Computed values

DFT (PBE) gives Ta2O5 (Pmmn) (+1.5% biaxial strain in the (010) plane) a d_max from Ta to its first coordination shell of 2.196 Å and a strain component in the direction normal to (010) of -1.220 %.
DFT (r2SCAN) predicts that Ta2Nb3TiC6 (Pm) (-1.2% axial strain in the [010] direction) has a d_max from Ta to its first coordination shell of 2.241 Å and a strain averaged over the two transverse directions of 0.268 %.
DFT (PBEsol) gives TaNb4N5 (Amm2) (+2.4% (010) biaxial strain) a d_max from Ta to its first coordination shell of 2.246 Å and a strain component in the direction normal to (010) of -1.278 %.
DFT (LDA) predicts that Ta3NbO10 (Pm) (+1.2% (001) biaxial strain) has a d_max from Ta to its first coordination shell of 2.028 Å and a strain component in the direction normal to (001) of -0.360 %.
DFT (PBEsol) gives TaCr3VN5 (Cm) (+3.6% axial strain in the [010] direction) a d_max from Ta to its first coordination shell of 2.144 Å and a strain averaged over the two transverse directions of -0.685 %.
DFT (PBEsol) gives Ta2AsP (Imm2) (+0.8% (100) biaxial strain) a d_max from Ta to its first coordination shell of 2.610 Å and a strain component in the direction normal to (100) of -0.677 %.
DFT (PBE) predicts that TaVO5 (Pm) (external pressure of 6 GPa) has a d_max from Ta to its first coordination shell of 2.086 Å and a volumetric strain of -7.040 %.
DFT (PBE) predicts that TaWN2 (Pmm2) has a d_max from Ta to its first coordination shell of 2.223 Å.
DFT (PBEsol) gives TaNbO5 (P2_1/m) (-3.6% axial strain in the [010] direction) a d_max from Ta to its first coordination shell of 2.235 Å and a strain averaged over the two transverse directions of 1.176 %.
DFT (PBEsol) gives AsTaO4 (Cmmm) a d_max from Ta to its first coordination shell of 2.020 Å.
DFT (r2SCAN) gives TaNb3As2P2 (Cm) (+2% biaxial strain in the (001) plane) a d_max from Ta to its first coordination shell of 2.625 Å and a strain component in the direction normal to (001) of -1.641 %.
DFT (r2SCAN) gives TaNb2VC2 (Cm) (+1.2% axial strain in the [100] direction) a d_max from Ta to its first coordination shell of 2.167 Å and a strain averaged over the two transverse directions of -0.414 %.
DFT (r2SCAN) gives NbTa5IrPt (Pmm2) a d_max from Ta to its first coordination shell of 3.164 Å.
DFT (PBE) predicts that TaNbN2 (Pm) (-1% (001) biaxial strain) has a d_max from Ta to its first coordination shell of 2.236 Å and a strain component in the direction normal to (001) of 0.582 %.
PBE+D3(BJ) gives 1T'-TaTe2 (C2/m) (-1.5% axial strain in the [100] direction) a d_max from Ta to its first coordination shell of 2.891 Å and a strain averaged over the two transverse directions of 0.345 %.
DFT (PBE) predicts that YTaO4 (P21) (+1% biaxial strain in the (010) plane) has a d_max from Ta to its first coordination shell of 2.197 Å and a strain component in the direction normal to (010) of -0.693 %.
DFT (r2SCAN) gives Sn2TiTaO6 (Pmm2) (+1% biaxial strain in the (001) plane) a d_max from Ta to its first coordination shell of 2.171 Å and a strain component in the direction normal to (001) of -1.716 %.
DFT (PBEsol) gives TaNb3N4 (Pmm2) (+3% (001) biaxial strain) a d_max from Ta to its first coordination shell of 2.259 Å and a strain component in the direction normal to (001) of -1.627 %.
DFT (r2SCAN) gives TiTa2NbC4 (P2/m) (+0.75% (001) biaxial strain) a d_max from Ta to its first coordination shell of 2.237 Å and a strain component in the direction normal to (001) of -0.474 %.
DFT (PBEsol) predicts that TaNb3P4 (C2) (-1% uniaxial strain along [100]) has a d_max from Ta to its first coordination shell of 2.525 Å and a strain averaged over the two transverse directions of 0.276 %.
DFT (PBEsol) predicts that TaSbO5 (Pm) (-3% (001) biaxial strain) has a d_max from Ta to its first coordination shell of 2.210 Å and a strain component in the direction normal to (001) of 0.560 %.
DFT (PBE) gives Li5TaO5 (C2/m) (+1.6% uniaxial strain along [100]) a d_max from Ta to its first coordination shell of 2.010 Å and a strain averaged over the two transverse directions of -0.260 %.
DFT (PBEsol) predicts that ScPb2TaO6 (Amm2) (+1% uniaxial strain along [001]) has a d_max from Ta to its first coordination shell of 1.957 Å and a strain averaged over the two transverse directions of -0.204 %.
DFT (r2SCAN) predicts that ZrTaNb2N4 (Pmm2) (-3% (001) biaxial strain) has a d_max from Ta to its first coordination shell of 2.207 Å and a strain component in the direction normal to (001) of 1.984 %.
DFT (PBE) predicts that TaNbP2 (Imm2) (+1.2% biaxial strain in the (010) plane) has a d_max from Ta to its first coordination shell of 2.553 Å and a strain component in the direction normal to (010) of -0.972 %.
DFT (r2SCAN) gives HfTa3C4 (C2/m) (-2% (100) biaxial strain) a d_max from Ta to its first coordination shell of 2.229 Å and a strain component in the direction normal to (100) of 1.296 %.
DFT (r2SCAN) gives TaNbW2C2N2 (Pmm2) (+4.5% (001) biaxial strain) a d_max from Ta to its first coordination shell of 2.295 Å and a strain component in the direction normal to (001) of -2.118 %.
DFT (PBE) gives TiTaAl4 (Amm2) a d_max from Ta to its first coordination shell of 3.042 Å.
DFT (r2SCAN) predicts that Ti2TaPd3Si3 (Amm2) has a d_max from Ta to its first coordination shell of 3.343 Å.
DFT (PBEsol) predicts that Ta2IrCo5 (Amm2) has a d_max from Ta to its first coordination shell of 2.667 Å.
DFT (PBEsol) predicts that Ti3TaSi4 (Pmmm) (-3.6% axial strain in the [001] direction) has a d_max from Ta to its first coordination shell of 2.853 Å and a strain averaged over the two transverse directions of 1.695 %.
rev-vdW-DF2 gives TaNbW2Se8 (Pmm2) (-0.8% (010) biaxial strain) a d_max from Ta to its first coordination shell of 2.586 Å and a strain component in the direction normal to (010) of 0.316 %.